First-principles data

The reaction HfCl4 → HfCl3* + Cl* on bare Pt(111) (1.07 nm² cell, gas at 10 Pa) was studied in transition-state theory on rev-vdW-DF2//r²SCAN+rVV10 (remark: this method missed its lab check on sticking probabilities; its electronic state is in doubt), where its kB T² d ln k/dT for the reaction from the adsorbed state at 250 °C equals 0.29 eV, its common logarithm of the forward reaction rate coefficient (per second, from the adsorbed state) at 250 °C equals 10.2, its lg(k_rev/s⁻¹), T = 250 °C equals 9.7 and its log₁₀ of the forward reaction rate per surface site (s⁻¹) at 250 °C, back reaction ignored equals 4.1. Within rev-vdW-DF2, CH3C(CH)CH2(ads) → CH3C(CH)CH(ads) + H(ads) on hexagonal MoSi2(10-11) (Si termination) (remark: this method missed its lab check) is found to have an activation energy (Ea) relative to the adsorbed reactant state of 0.60 eV. Tris(cyclopentadienyl)lanthanum adsorbed on amorphous SiO2 with 4.1 OH per nm² (1.45 nm² cell, gas at 10 Pa) was studied in transition-state theory on optB88-vdW//r²SCAN+rVV10 (remark: not checked against measurements; one patch of a glass that a learned potential made; the slab has a lower form), where its log10 of the equilibrium fractional coverage by the intact molecule at 250 °C, ignoring reactions equals 0.0. Within ωB97X-D3(BJ), gaseous ZrCl2Br2⁻ (doublet, anion of: dibromodichlorozirconium) is found to have a q_Hirshfeld(Zr) of 0.31 e, a q_Hirshfeld per Cl atom of -0.33 e, a q_Hirshfeld per Br atom of -0.33 e, a Hirshfeld spin population on the Zr atom of 0.83, a Hirshfeld spin density on each chlorine atom of 0.04 and a Hirshfeld spin density on each bromine atom of 0.05. Within transition-state theory on optB88-vdW//r²SCAN+rVV10, trimethoxy(propyl)silane adsorbed on AlN(0001) with 3/4 ML NH2 and 1/4 ML NH3 on the top-layer Al atoms (1.00 nm² cell) (remark: not checked against measurements; the polar slab has an unscreened field) is found to have an Arrhenius Ea for molecular desorption at 250 °C of 0.89 eV, a log10(k_des/s⁻¹) for molecular desorption at 150 °C of 7.6, a log10(k_des/s⁻¹) for molecular desorption at 250 °C of 9.6, a log10(k_des/s⁻¹) for molecular desorption at 350 °C of 11.0 and a log10(k_des/s⁻¹) for molecular desorption at 450 °C of 11.9. Within RPBE, a single Co adatom at a B step (with a triangular microfacet) of Al(111) (remark: the adatom is metastable, as it's lower once it enters or rearranges the surface) is found to have an E(step foot) − E(terrace) of -1.168 eV. Within r2SCAN, an O atom (bonded to 1 In and 3 Zn; 3.89 Å from the defect) at an O vacancy holding one H (charge -1; as H on metal; the missing O was bonded to 1 In and 3 Zn; nearest metals Zn at 1.5 Å, Zn at 1.8 Å, In at 2.0 Å, Zn at 2.5 Å and Zn at 3.1 Å) in amorphous In-Zn-O with In:Zn = 1:3 (remark: such values missed their lab check; a learned potential made the glass; it may ionize in a larger cell; metals trap two of the electrons, and in HSE06 such forms are almost never as stable as charge +1) is found to have an oxygen-17 quadrupolar coupling C_Q of 2.64 MHz and an asymmetry parameter of the nuclear quadrupole interaction of 0.50. Within harmonic transition-state theory on RPBE//rev-vdW-DF2, the Mo(CH3)I3* + H* → MoI3* + CH4* step on the (110) surface of Mo (remark: a bond is so stretched that an adsorbate may be little more than its pieces; the path may rise further; only an estimate, as no saddle converged) is found to have a log₁₀(k_−1/s⁻¹), reverse step, per site with θ = 1 for each reacting adsorbate, T = 300 °C of 2.2. the gas-phase abstraction Ru(EtCp)(dmpd) + H → Ru(cyclo[C(CHCH3)CHCHCHCH])(dmpd) + H2 (dmpd: 2,4-dimethylpentadienyl) was studied in transition-state theory with Eckart tunneling on r²SCAN-D4//ωB97X-D3(BJ) (remark: not checked against measurements), where its log₁₀[k∞(100 °C)/(cm³ molec⁻¹ s⁻¹)] equals -10.4, its log₁₀[k∞(200 °C)/(cm³ molec⁻¹ s⁻¹)] equals -10.4, its log₁₀[k∞(300 °C)/(cm³ molec⁻¹ s⁻¹)] equals -10.5 and its log₁₀[k∞(400 °C)/(cm³ molec⁻¹ s⁻¹)] equals -10.5. Within ωB97X-D3(BJ), the transition state of the gas-phase protolysis RuF5 + N2H4 → Ru(NH2NH)F4 + HF (quartet path) is found to have a r_H–F (forming bond) of 1.06 Å and a Mayer bond order of the incipient H···F bond of 0.66. Within PBEsol + Kubo-Greenwood, randomly placed interstitial O atoms in CuAl2 (I4/mcm) (2.9 per 100 lattice sites, atoms at rest, averaged over directions) (remark: not checked against measurements) is found to have a residual electrical resistivity of 21.6 uOhm cm and a specific residual resistivity of the defects ρ0/c of 7.6 μΩ cm per % of sites. An O atom (bonded to 1 In, 1 Ga and 1 Zn; 3.69 Å from the defect) at an O vacancy (charge 0; the missing O was bonded to 3 In; nearest metals In at 1.3 Å, In at 1.9 Å, In at 2.6 Å, In at 3.6 Å and Zn at 3.8 Å) in amorphous In-Ga-Zn oxide (In:Ga:Zn = 3:1:2) was studied in HSE06 on r²SCAN geometries (remark: such values missed their lab check; a learned potential made the glass), where its oxygen-17 quadrupolar coupling C_Q equals -4.75 MHz. gaseous Rh(CO)(N2)⁺ (triplet, cation of: carbonyl(dinitrogen)rhodium) was studied in ωB97X-D3(BJ), where its q_Hirshfeld(Rh) equals 0.64 e, its carbonyl ligand Hirshfeld charge q(CO) equals 0.18 e, its Hirshfeld charge on the dinitrogen ligand equals 0.18 e, its Hirshfeld spin population on the Rh atom equals 1.94, its Hirshfeld Nα − Nβ for the carbonyl ligand equals 0.04 and its Hirshfeld spin population on the dinitrogen ligand equals 0.02. a Si dangling bond (backed by two O and one Si) near the interface of SiO2 on Si(110) (1.4 Å into the amorphous SiO2 from interface 1) was studied in HSE06 (remark: one site in one model; one charge is only metastable; this method missed its lab check), where its (0/-1) charge transition level above the Si VBM equals 1.54 eV, its (0/-1) charge transition level below the CBM of Si equals -0.41 eV, its ε(0/-1) − E_VBM, a-SiO2 equals 5.07 eV and its energy from the 0/-1 transition level up to the amorphous SiO2 CBM equals 2.40 eV. the gas-phase dissociative electron attachment e⁻ + SiF(NMe2) → Si(NMe2)⁻ + F was studied in B2GP-PLYP-D3(BJ)//ωB97X-D3(BJ) (remark: not checked against measurements; a ground state's spin is unsure), where its thermodynamic threshold energy at 0 K equals 6.21 eV. the gas-phase dissociation Zr(SH)4⁻ → Zr(SH)3 + SH⁻ was studied in ωB97M-V//ωB97X-D3(BJ) (remark: not checked against measurements), where its reaction energy for dissociation at 0 K equals 3.21 eV. Within PBE0-D3(BJ), the gas-phase reaction AlCl2(dmae) → AlCl2 + dmae (dmae: 2-dimethylaminoethoxo) is found to have a R(Al-O_LG) in the reactant, LG = leaving group of 1.726 Å, a R(Al-N_LG) in the reactant, LG = leaving group of 2.017 Å, a total Wiberg-Mayer bond order to the leaving ligand of 1.04, a Σq_Bader over the atoms of the leaving ligand, reactant state of -0.81 e and an electronic dissociation energy with fragments kept at their geometries in the reactant of 619 kJ mol⁻¹. Nickel substituting for indium (Ni_{In}) in InP was studied in DD-RSH-CAM (remark: a further charge may be stable; this method missed its lab check), where its upper limit of the stable charge-state range equals 0.00 e and its lowest value of q among the stable charge states equals -1 e. An In atom (bonded to 6 O; 3.67 Å from the defect) at interstitial H (charge -1; as H on metal; nearest metals In at 1.8 Å, Ga at 1.8 Å, In at 3.1 Å, Ga at 3.1 Å and In at 3.4 Å) in a-InGaZnO (In:Ga:Zn = 3:1:1) was studied in r2SCAN (remark: such values missed their lab check, which had only other elements; a learned potential made the glass; usually not the lowest form at this charge; the sign means little, as η is near 1), where its nuclear quadrupole interaction constant C_Q(¹¹⁵In) equals 171 MHz and its asymmetry parameter of the nuclear quadrupole interaction equals 0.96. Within r²SCAN+rVV10, a polar o-phase (Pca21) Hf0.5Zr0.5O2 (101) film with 8 layers of metal ions and vacuum on both sides (polar axis c, Hf and Zr in alternate planes, with 4 H2O taken up on each face and 1 × (H⁺ taken off on the positive face and H⁺ added on the negative face) per 37 Å² cell) (remark: not checked against measurements) is found to have a mean Bader charge of H2O bound to no cations (at the polarization's negative face) of -0.02 e, a mean metal–H2O distance for H2O bonded to 1 metal atom at the negative polar face of 2.30 Å and an average QTAIM charge of H2O with 1 cation neighbor at the surface with negative polarization charge of 0.00 e. the aqueous cleavage of the Si-O bond of Si(NH2)3-OSiH3 (a cluster model of silicon oxynitride) by acid hydrolysis with H3O⁺ (3 further explicit waters, etchant at 1 mol/L, associative path) was studied in ωB97M-V/SMD//B3LYP-D4 (remark: this method missed its lab check; probably overstates the barrier, as another protonated group would leave first), where its gas-phase electronic term ΔE‡_gas of the Gibbs energy of activation at 25 °C equals 96.5 kJ mol⁻¹, its continuum solvation term of the activation Gibbs energy ΔG‡ at 25 °C equals 7.1 kJ mol⁻¹, its zero-point energy contribution to the Gibbs free energy of activation at 25 °C equals -5.6 kJ mol⁻¹, its thermal enthalpy contribution to ΔG‡ at 25 °C equals -3.3 kJ mol⁻¹ and its entropic barrier −TΔS‡ at 25 °C equals 8.9 kJ mol⁻¹. Within r2SCAN, vacancy-compensated Sr-doped HfO2 in the antipolar Pbca structure, 3.12% Sr on cation sites, 1.56% V_O on O sites (clamped to the polar phase's (001) plane at -1% biaxial strain, in its own lowest orientation, one quasi-random Hf31SrO63 cell) (remark: not checked against measurements) is found to have a calculated band gap (counting any defect levels) of 4.78 eV. Within LAK on r²SCAN geometries, an In atom (bonded to 5 O; 3.98 Å from the defect) at an O vacancy holding one H (charge -1; as H on metal; the missing O was bonded to 3 In and 1 Ga; nearest metals Ga at 1.7 Å, In at 1.8 Å, In at 2.5 Å, Ga at 3.6 Å and Ga at 3.7 Å) in amorphous In-Ga-O with In:Ga = 1:1 (remark: such values missed their lab check, which had only other elements; a learned potential made the glass; metals trap two of the electrons, and in HSE06 such forms are almost never as stable as charge +1) is found to have a nuclear quadrupole interaction constant C_Q(¹¹⁵In) of -373 MHz. Within rev-vdW-DF2, an ordered monolayer of the thiol C4H10S (R-SH → RS* + ½ H2, R = butyl) on bare Ru(0001) substrate (4.54 molecules per nm², 2 per cell) (remark: not checked against measurements) is found to have a monolayer formation energy per molecule from the uncoated substrate and the vapor (negative values favorable) of -2.40 eV, an area-normalised energy of reaction between the uncoated substrate and the vapour (negative when exothermic) of -10.9 eV/nm² and a work function of the bare surface of 5.33 eV. Within HSE06 ΔSCF on r²SCAN geometries, an O atom (neighbours Ga at 1.88 Å (which has 4 O), Zn at 1.98 Å (4 O), Zn at 2.01 Å (5 O); 2.98 Å from the defect) at an O vacancy holding one H (charge +1; as H on metal; the missing O was bonded to 2 Ga and 1 Zn; nearest metals Ga at 1.7 Å, Zn at 1.8 Å, Ga at 3.0 Å, Zn at 3.5 Å and Zn at 3.5 Å) in amorphous Ga-Zn-O with Ga:Zn = 1:5 (remark: not checked against measurements; a learned potential made the glass; includes a lasting rearrangement of the glass; without the cell's charged background, about 0.2 eV higher per unit of positive charge) is found to have an O 1s core-level shift (CLS) from the mean O binding energy in the pristine film of -0.53 eV. Within a collision-limit estimate on ωB97M-V//PBE0-D3(BJ), the gas-phase reaction [Ag(Me-amd)]2 → 2 Ag(Me-amd) (Me-amd: N,N'-dimethylacetamidinato) (remark: not checked against measurements; unsure, as CCSD(T) disagrees) is found to have a maximum possible log10 k∞ at 200 °C, k∞ in s⁻¹ of -10.2, a maximum possible log10 k∞ at 300 °C, k∞ in s⁻¹ of -4.7 and a maximum possible log10 k∞ at 400 °C, k∞ in s⁻¹ of -0.8. the isolated neutral F–Ta diatomic system (lowest electronic state found, head-on collision, by centre-of-mass energy) was studied in scalar-relativistic Hartree-Fock (remark: not checked against measurements; lacks spin-orbit coupling, which matters here), where its r_min at 1 eV equals 1.436 Å, its r_min at 3 eV equals 1.393 Å, its r_min at 10 eV equals 1.282 Å, its r_min at 30 eV equals 1.117 Å and its r_min at 100 eV equals 0.893 Å. Within LC-ωPBE-D3(BJ)/SMD//B3LYP-D4, the solution-phase Si-Si bond oxidation of SiH2(SiH3)-SiH3 (Si cluster model, oxidizer: HOCl, solvent: water) (3 further explicit waters, etchant at 1 mol/L, one-step oxidation) (remark: this method missed its lab check) is found to have an activation free energy at 25 °C (largest rise from the reactants or any earlier minimum) of 131.5 kJ mol⁻¹ and a log10 k (Eyring, per bond, k in s⁻¹, 25 °C, 1 M etchant) of -10.2. An O atom (neighbours Zn at 1.96 Å (which has 4 O), Zn at 2.02 Å (4 O), Zn at 2.09 Å (4 O), In at 2.20 Å (6 O)) in amorphous InGaZnO4 generated with a cooling rate of 3 K/ps (defect-free, quenched sample 7) was studied in r2SCAN (remark: not checked against measurements; a learned potential made the glass), where its initial-state chemical shift of the O 1s binding energy from its mean in the defect-free film equals 0.17 eV. The reaction Ru(tmm)(CO)3 → Ru(tmm)(CO)2* + CO (Ru(tmm)(CO)3 = tricarbonyl(trimethylenemethane)ruthenium) at a full inhibitor layer of (dimethylamino)trimethylsilane (bound by SiMe3(NMe2) + H* → SiC3H9* + C2H7N; 2.5 per nm²), less one molecule per cell, on amorphous RuO2 film on Ru(0001) bearing 3.8 OH/nm² (model of the native oxide on Ru) (1.57 nm² cell) was studied in r²SCAN+rVV10 (remark: not checked against measurements; one patch of a glass that a learned potential made), where its overall reaction energy, separated reactants to separated products equals -0.75 eV. the Ir(CH2CHCH2)* + O* → Ir(CH2CHCH)* + OH* step on the (211) surface of Ir was studied in harmonic transition-state theory on r²SCAN+rVV10//rev-vdW-DF2 (remark: the same calculation in rev-vdW-DF2 missed its lab check on barriers), where its log10 of the forward rate constant in s⁻¹ at 200 °C, per site at unit coverages equals -1.4, its log10 of the forward rate constant in s⁻¹ at 300 °C, per site at unit coverages equals 1.0, its log10 of the forward rate constant in s⁻¹ at 400 °C, per site at unit coverages equals 2.8 and its log₁₀(k_−1/s⁻¹), reverse step, per site with θ = 1 for each reacting adsorbate, T = 300 °C equals 0.1. Within HSE06, copper in an interstitial position (Cu_{i}) in alpha-GeTe (remark: a lower state may be missing; this method missed its lab check) is found to have an upper limit of the stable charge-state range of 1 e and a lowest value of q among the stable charge states of 0.00 e.